| Compound | Case | Theory | Remark | Hill bulk modulus [GPa] | Hill shear modulus [GPa] |
|---|---|---|---|---|---|
| Ga-doped polar orthorhombic Hf0.5Zr0.5O2 (Pca2₁) with Ga on 18.8% of cation sites and charge-compensating vacancies on 4.69% of O sites | fully relaxed Hf13Zr13Ga6O61 supercell, one special quasi-random structure | DFT-r2SCAN | not checked against measurements | 168 | 79 |
| Fe-doped polar orthorhombic Hf0.5Zr0.5O2 (Pca2₁) with Fe on 6.25% of cation sites and charge-compensating vacancies on 1.56% of O sites | fully relaxed Hf15Zr15Fe2O63 supercell, one special quasi-random structure | DFT-r2SCAN | not checked against measurements | 187 | 99 |
| polar Pca2₁ phase of Hf0.5Zr0.5O2 with 3.12 cat.% Ce | fully relaxed Zr16Hf15CeO64 supercell, one special quasi-random structure | r2SCAN+rVV10 | not checked against measurements | 219 | 112 |
| polar orthorhombic (Pca21) Hf0.5Zr0.5O2 with V on 12.5% of the cation sites and N on 6.25% of the anion sites | stress-free, one quasi-random Hf14Zr14V4O60N4 cell | DFT-HSE06 | not checked against measurements; the polar phase is strongly distorted; uncertain, as one strain is very soft | 153 | 72 |
| Hf0.5Zr0.5O2 (polar orthorhombic, No. 29) doped with Ga and Ta on 3.12% and 3.12% of the cation sites respectively | fully relaxed Hf15Zr15GaTaO64 supercell, one special quasi-random structure | DFT-r2SCAN | not checked against measurements | 201 | 107 |
| polar orthorhombic (Pca21) ZrO2 with Sc on 3.12% of the cation sites and Cl on 1.56% of the anion sites | stress-free, one quasi-random Zr31ScO63Cl cell | r2SCAN+rVV10 | not checked against measurements | 202 | 106 |
| HfO2 (polar orthorhombic, No. 29) doped with Y and Nb on 3.12% and 3.12% of the cation sites respectively | fully relaxed Hf30YNbO64 supercell, one special quasi-random structure | DFT-HSE06 | not checked against measurements | 214 | 116 |
| polar orthorhombic (Pca21) ZrO2 with Se on 6.25% of the anion sites | Zr32O60Se4 supercell, cell shape and volume relaxed to zero stress | DFT-HSE06 | not checked against measurements | 174 | 81 |
| tetragonal (P42/nmc) ZrO2 co-doped with 9.38 at.% Y and 9.38 at.% V (cation basis) | fully relaxed Zr26Y3V3O64 supercell, one special quasi-random structure | r2SCAN+rVV10 | not checked against measurements | 187 | 54 |
| o-ZrO2:Ce (Pca2₁, 6.25% of cations) with the dopants filling successive neighbouring cation planes stacked along [010] | Zr30Ce2O64 supercell, cell shape and volume relaxed to zero stress | DFT-HSE06 | not checked against measurements | 205 | 104 |
| polar orthorhombic (Pca21) Hf0.5Zr0.5O2 with Ge on 3.12% of the cation sites and Ti on 3.12% of the cation sites | stress-free, one quasi-random Hf15Zr15GeTiO64 cell | r2SCAN+rVV10 | not checked against measurements | 193 | 105 |
| polar orthorhombic (Pca21) Hf0.5Zr0.5O2 with Sr on 6.25% of the cation sites and compensating vacancies on 3.12% of the O sites | stress-free, one quasi-random Hf15Zr15Sr2O62 cell | r2SCAN+rVV10 | not checked against measurements | 198 | 98 |
| polar orthorhombic (Pca21) ZrO2 with 12.5% Si on the cation sites, the dopants filling adjacent cation planes in turn, normal to the a axis | Zr28Si4O64 supercell, cell shape and volume relaxed to zero stress | DFT-PBEsol | not checked against measurements | 203 | 88 |
| monoclinic (P21/c) HfO2 with Si on 3.12% of the cation sites and uncompensated vacancies on 1.56% of the O sites | stress-free, one quasi-random Hf31SiO63 cell | r2SCAN+rVV10 | not checked against measurements | 197 | 96 |
| yttrium- and titanium-doped Pca2_1 Hf0.5Zr0.5O2 with the two dopants on 6.25% and 3.12% of the cation sites respectively and 1.56% of the O sites vacant for charge compensation | fully relaxed Zr15Hf14Y2TiO63 supercell, one special quasi-random structure | r2SCAN+rVV10 | not checked against measurements | 215 | 104 |
| polar orthorhombic (Pca21) HfO2 with Sc on 9.38% of the cation sites and P on 9.38% of the cation sites | stress-free, one quasi-random Hf26Sc3P3O64 cell | DFT-HSE06 | not checked against measurements | 155 | 76 |
| ZrO2 (polar orthorhombic, No. 29) doped with Sc and Nb on 12.5% and 12.5% of the cation sites respectively | fully relaxed Zr24Sc4Nb4O64 supercell, one special quasi-random structure | DFT-HSE06 | not checked against measurements | 179 | 101 |
| yttrium-substituted tetragonal ZrO2 (P42/nmc) with a cation doping level of 6.25%, a compensating vacancy concentration of 1.56% of O sites and sequential dopant filling of adjacent cation layers parallel to (010) of the ferroelectric phase | Zr30Y2O63 supercell, cell shape and volume relaxed to zero stress | r2SCAN+rVV10 | not checked against measurements | 193 | 70 |
| ZrO2 in the tetragonal P42/nmc structure with Nd replacing 12.5% of the cations, charge-balanced by vacancies on 3.12% of the O sites | fully relaxed Zr28Nd4O62 supercell, one special quasi-random structure | r2SCAN+rVV10 | not checked against measurements | 198 | 71 |
| polar Pca2₁ phase of ZrO2 with 3.12 cat.% C | fully relaxed Zr31CO64 supercell, one special quasi-random structure | DFT (LDA) | not checked against measurements | 217 | 102 |
| ZrO2 (polar orthorhombic, No. 29) doped with Ga and Ta on 3.12% and 3.12% of the cation sites respectively | fully relaxed Zr30GaTaO64 supercell, one special quasi-random structure | r2SCAN+rVV10 | not checked against measurements | 202 | 105 |
| polar orthorhombic (Pca21) Hf0.5Zr0.5O2 with La on 12.5% of the cation sites, Ce on 6.25% of the cation sites and compensating vacancies on 3.12% of the O sites | stress-free, one quasi-random Hf13Zr13La4Ce2O62 cell | DFT-HSE06 | not checked against measurements; the polar phase is strongly distorted | 192 | 87 |
| Hf0.75Zr0.25O2 in the tetragonal P42/nmc structure with Sc replacing 6.25% of the cations, charge-balanced by vacancies on 1.56% of the O sites | fully relaxed Hf23Zr7Sc2O63 supercell, one special quasi-random structure | r2SCAN+rVV10 | not checked against measurements | 191 | 59 |
| Ce-substituted polar orthorhombic HfO2 (12.5% of cation sites) with plane-by-plane dopant filling of adjacent cation planes normal to the Pca2_1 c axis | Hf28Ce4O64 supercell, cell shape and volume relaxed to zero stress | r2SCAN+rVV10 | not checked against measurements | 221 | 109 |
| monoclinic (P21/c) ZrO2 with Te on 3.12% of the cation sites | stress-free, one quasi-random Zr31TeO64 cell | r2SCAN+rVV10 | not checked against measurements | 175 | 90 |
| gadolinium- and silicon-doped Pca2_1 ZrO2 with the two dopants on 6.25% and 3.12% of the cation sites respectively and 1.56% of the O sites vacant for charge compensation | fully relaxed Zr29Gd2SiO63 supercell, one special quasi-random structure | DFT-HSE06 | not checked against measurements | 189 | 88 |
| 12.5 cat.% Al-doped ZrO2 in the m-phase (P21/c) with 3.12% of its O sites vacant for charge balance and the dopants progressively filling adjoining cation layers perpendicular to the b direction of the ferroelectric cell | Zr28Al4O62 supercell, cell shape and volume relaxed to zero stress | r2SCAN+rVV10 | not checked against measurements; the monoclinic phase is strongly distorted | 177 | 82 |
| Hf0.5Zr0.5O2 in the polar orthorhombic Pca2_1 structure with Sc replacing 6.25% of the cations and O vacancies on 1.56% (compensating) and 3.12% (uncompensated) of the O sites | fully relaxed Hf15Zr15Sc2O61 supercell, one special quasi-random structure | DFT-HSE06 | not checked against measurements | 204 | 102 |
| yttrium-substituted HfO2 in the ferroelectric o-phase (Pca21) with a cation doping level of 12.5%, a compensating vacancy concentration of 3.12% of O sites and sequential dopant filling of adjacent (001) cation layers | Hf28Y4O62 supercell, cell shape and volume relaxed to zero stress | DFT (LDA) | not checked against measurements; a more distorted form of the stress-free polar phase is lower | 226 | 104 |
| Mn-doped polar orthorhombic HfO2 (Pca2₁) with Mn on 6.25% of cation sites and charge-compensating vacancies on 3.12% of O sites | fully relaxed Hf30Mn2O62 supercell, one special quasi-random structure | DFT-r2SCAN | not checked against measurements | 206 | 103 |
| yttrium- and silicon-doped Pca2_1 HfO2 with the two dopants on 6.25% and 3.12% of the cation sites respectively and 1.56% of the O sites vacant for charge compensation | fully relaxed Hf29Y2SiO63 supercell, one special quasi-random structure | DFT (LDA) | not checked against measurements | 216 | 99 |
| polar Pca2₁ phase of ZrO2 with 25 cat.% Sn | fully relaxed Zr24Sn8O64 supercell, one special quasi-random structure | r2SCAN+rVV10 | not checked against measurements; uncertain, as one strain is very soft | 110 | 85 |